According to r²SCAN with HSE06 band edges, zirconium-site barium in baddeleyite (ZrO2) (in the growth that favours it most, with chemical potentials relative to the elements of -5.63 eV for Ba and -9.04 eV for Zr) (remark: not converged with the cell's size; not checked against measurements) has a formation energy at the VBM for charge state +2 of 3.74 eV.

According to ωB97X-D3(BJ), the reactant-side complex (gas-phase protolysis, Sn(CH3O)3Cl + CH3OH → Sn(CH3O)4 + HCl) (singlet) has a d(H–Cl) for the bond formed by the reaction of 2.98 Å and a MBO(H–Cl) for the bond formed during the reaction of 0.00.

According to HSE06-D3(BJ)//r²SCAN+rVV10 with a ωB97M-V cluster correction, the etch step (*O)3SiF + HF(g) → (*O)2SiF2 + *OH (HF breaking the Si-O back bond; biaxially strained by +2%) on α-cristobalite SiO2(101) slab terminated by 4.9 single Si–OH groups per nm² of surface (1.70 nm² cell) (remark: r2SCAN+rVV10 missed its lab check on barriers; a higher saddle may lie on the way) has an energy barrier from the adsorbed reactants to the transition state of 1.64 eV, an E_TS (relative to separated reactants) of 0.93 eV and a backward activation energy E_a,b of 1.00 eV.

At the HSE06 level, oxygen-site fluorine neighboring hafnium-site yttrium in ordered Hf0.5Zr0.5O2 (Pc) (polar orthorhombic phase, Hf and Zr in alternate (001) planes, charge +1, spin 1/2, on the O site with 2 Hf and 1 Zr at a mean 2.11 Å, about C1 symmetry, nucleus: Zr with 7 O at 2.09 to 2.26 Å, 2.12 Å from the atom with the most spin) (remark: a lower, rearranged state exists; the sign means little, as η is near 1) shows a ⁹¹Zr nuclear quadrupole coupling constant (NQCC) of -15.0 MHz and an EFG asymmetry (V_xx − V_yy)/V_zz of 0.91.

According to DD-PBE0 on HSE06 geometries, oxygen-site nitrogen neighboring the aluminum vacancy in theta-Al2O3 (charge +1, spin 1/2, on the Al site with 4 O at a mean 1.77 Å and the O site with 3 Al at a mean 1.83 Å, about C1 symmetry) has a spin population summed over all Al atoms of 0.03 electrons, a spin population summed over all N atoms of 0.74 electrons and a spin population summed over all O atoms of 0.23 electrons.

According to RPBE, the aluminum (111) surface under a 3% biaxial tension has an electron work function of 3.85 eV.

According to r2SCAN, cleavage fracture on a (10-10) plane decorated with Sb_N substitutional defects in AlN (P6_3mc) (wurtzite structure, 1.62 Sb per nm² or 1 per 4 primitive cells of the plane, neutral cell, cut between atomic planes 1.79 Å apart, with Al and N outermost on both sides) has an unrelaxed cleavage energy at full separation of 5.055 J m-2.

According to r2SCAN, interstitial F in amorphous In-Zn oxide (In:Zn = 1:3) (mean over sites) (remark: a learned potential made the glass; not checked against measurements; a lower hop is often missed; one hop doesn't show how mobile it is) has a minimum F jump barrier, charge state -1 of 0.81 eV.

According to r²SCAN+rVV10//rev-vdW-DF2, the reaction Al(iPr-amd)* → Al* + iPr-amd* on Al-terminated Ni2Al3(10-11) (iPr-amd: N,N'-diisopropylacetamidinate) (remark: this method puts whole depositions too far uphill) has a surface reaction energy ΔE, each adsorbate in its own cell of -0.72 eV.

At the r2SCAN level, interstitial H near the interface of orthorhombic Hf0.5Zr0.5O2(100) on amorphous Al2O3 (5.4 Å into the amorphous Al2O3 from interface 2, bonded to 1 O at charge +1, bonded to 2 Al at charge -1) (remark: one site in one model; a metastable level in HSE06; its depth differs with its charge; the same calculation in HSE06 missed its lab check) shows an E_t − E_V (0/-1, o-Hf0.5Zr0.5O2) of 1.61 eV.

According to LAK on r²SCAN geometries, a Zn atom (bonded to 4 O at 1.88 to 2.04 Å) in amorphous In-Ga-Zn-O (In:Ga:Zn = 1:3:2) (defect-free, quenched sample 8) (remark: such values missed their lab check; a learned potential made the glass) has a nuclear quadrupole coupling constant C_Q of ⁶⁷Zn of -24.6 MHz.

According to HSE06-D3(BJ)//r²SCAN+rVV10, the reaction Ga(C2H5)3(g) → Ga(C2H5)2* + C2H5* (dissociative adsorption; Ga(C2H5)2 goes to the P atom and C2H5 to the In atom) at two bonded surface atoms (bare In and bare P) on pristine (110) facet of InP (1.47 nm² cell) (remark: its k-points omit Γ, so the gap may be too wide) has a computed band gap of the thin slab before the reaction step (surface states included) of 2.37 eV, a position of the slab's highest filled level on the vacuum scale prior to the reaction step of -5.83 eV, a position of the initial slab's lowest empty electronic state relative to E_vac of -3.46 eV, a computed thin-slab E_g at the TS including surface states of 2.41 eV and a computed E_gap (thin slab, incl. surface states, products adsorbed) of 2.42 eV.

At the HISS level, indium-site zinc neighboring the indium vacancy in bixbyite In2O3 (Ia-3) (on the In site with 6 O neighbours at a mean 2.18 Å and the In site with 6 O neighbours at a mean 2.19 Å, net spin 3 μB at charge +1 and 2 μB at charge 0) (remark: the same atoms are lower as another defect; the spin is unsure; such values missed their lab check) shows a vertical optical emission energy, conduction band to defect, charge +1 before capture of 1.00 eV and a vertical optical transition energy for electron ionization at q = 0 of 3.43 eV.

According to r²SCAN on HSE06 geometries, a substitutional bismuth atom neighboring a substitutional phosphorus atom in diamond-cubic Ge (at the measured lattice, charge +1, spin 1/2, about Cs symmetry, nucleus: Ge with 4 Ge at 2.44 to 2.45 Å, 10.46 Å from the atom with the most spin, mean of 2 alike) (remark: this charge is never the stable one) has a spin density integrated over the atom's Voronoi cell of 0.012 electrons.

According to r2SCAN, diffusion of the pair of substitutional Cu and a vacancy on Al sites along the Σ11 (113)[1-10] symmetric tilt grain boundary in L12 Al3Sc (remark: not checked against measurements) has a defect formation energy at the boundary minus that of the same defect in bulk Al3Sc of 0.08 eV.

At the HSE06 level, Fe on Ga's site next to Si on Ga's site in beta-Ga2O3 (C2/m) (charge +1, spin 5/2, on the Ga site with 4 O at a mean 1.84 Å and the Ga site with 6 O at a mean 2.00 Å, about Cs symmetry, nucleus: O with 2 Ga at 1.84 Å and 1 Fe at 1.96 Å, 1.96 Å from the atom with the most spin) shows a ¹⁷O isotropic hyperfine coupling constant of -16.3 MHz, an A_dip(¹⁷O) (A∥ = A_iso + 2A_dip) of -2.02 MHz, an eQV_zz/h at the ¹⁷O nucleus of 5.85 MHz, an EFG asymmetry (V_xx − V_yy)/V_zz of 0.16, a spin density integrated over the atom's Voronoi cell of 0.115 electrons and an integrated s spin density inside the atomic PAW sphere of 0.010 electrons.

According to HSE06, zinc substituting for hafnium near the interface of amorphous HfO2 on amorphous InGa3Zn2O8 (1.3 Å into the amorphous HfO2 from interface 2, at a site bonded to 6 O) (remark: one site in one model; a metastable level; this method missed its lab check) has an energy of the vertical 0 → -1 charge transition level measured from the valence band edge of amorphous InGa3Zn2O8 of 2.48 eV, a lattice relaxation energy following the vertical 0 → -1 transition of 1.27 eV and a ΔQ between the relaxed geometries of charge states 0 and -1 of 4.1 amu^½ Å.

According to r²SCAN+rVV10//rev-vdW-DF2, AlH2I adsorbed on θ-CuAl2(101) (Al/Cu-terminated) (remark: the same calculation in rev-vdW-DF2 missed its lab check on binding energies) has a ΔG of adsorption at 200 °C and a pressure of 10 Pa, harmonic adsorbate model of -0.49 eV, a ΔG of adsorption at 300 °C and a pressure of 10 Pa, harmonic adsorbate model of -0.22 eV and a ΔG of adsorption at 400 °C and a pressure of 10 Pa, harmonic adsorbate model of 0.04 eV.

According to HISS, V_Si near the SiO2/Si0.5Ge0.5(001) interface (Si0.5Ge0.5 strain-relaxed) (0.8 Å into the Si0.5Ge0.5 from interface 2, at a site bonded to 1 Ge + 2 O + 1 Si) (remark: one site in one model; includes a wider rearrangement of the stack; the same calculation in HSE06 missed its lab check) has a U_eff (q = +1) of 0.35 eV.

At the harmonic transition-state theory on r²SCAN+rVV10//rev-vdW-DF2 level, the dissociation of adsorbed N2O into adsorbed N2 and O on CH2CHCHCH2-precovered Mo(110) (1.8 CH2CHCHCH2 per nm²) (1.12 nm² cell) (remark: the same calculation in rev-vdW-DF2 missed its lab check on clean surfaces' barriers; the layer has a lower arrangement that the search missed; the layer rearranges into a higher form than its reference, and a lower one may exist; no saddle, as the path falls straight to the products) shows a base-10 logarithm of the per-site reverse rate constant in s⁻¹ at 300 °C and unit coverages of -19.4 and a log₁₀ of the reaction probability per gas-surface collision at 300 °C, without blocking by the layer of 0.0.

According to BEEF-vdW on rev-vdW-DF2 geometries, an ordered monolayer of the carboxylic acid C11H5F17O2 (R-COOH → RCOO* + ½ H2, R = 1H,1H,2H,2H-perfluorodecyl) on bare Rh(111) (remark: this kind of calculation missed its lab check) has a molecular areal density of lowest energy per molecule (candidates 2.3, 2.68 and 3.22) of 2.68 molecules/nm².

At the r²SCAN+rVV10 level, Cl/Si(111), coverage 11.7 Cl nm⁻², adsorbed on the clean 2×2 adatom/rest-atom reconstruction (1.53 nm² cell) (remark: a rebuilt layer, which a real surface needn't reach; this method missed its lab check on level shifts) shows a valence-band maximum (VBM) of the upper half-slab on the absolute vacuum scale of -6.16 eV and a CBM of the slab's upper half vs. vacuum of -4.95 eV.

According to PBEsol on r²SCAN geometries, substitutional Ti on the Ta site in amorphous Ta40W35Si25 (mean over sites) (remark: not checked against measurements; a learned potential made the glass; only 2 sites gave a value) has a substitutional energy with respect to bulk titanium and bulk tantalum of -0.46 eV.

At the HSE06 on r²SCAN geometries level, a Ga atom (neighbours O at 1.94, 1.95, 2.06 and 2.12 Å; H at 1.53 Å; nearest metal Ga at 3.06 Å; 1.53 Å from the defect) at an O vacancy holding two H (charge 0; as two H on metals; the missing O was bonded to 3 Ga; nearest metals Ga at 1.9 Å, Ga at 2.1 Å, Ga at 2.6 Å, Ga at 3.0 Å and Ga at 3.4 Å) in non-crystalline Ga-Zn oxide of metal composition Ga:Zn = 5:1 (remark: such values missed their lab check; a learned potential made the glass) shows a ⁷¹Ga quadrupolar coupling constant C_Q of -27.0 MHz and an electric-field-gradient (EFG) asymmetry η of 0.81.